C4NbV4 [No. 87]
functional: SG4
formation energy: -0.58 eV atom⁻¹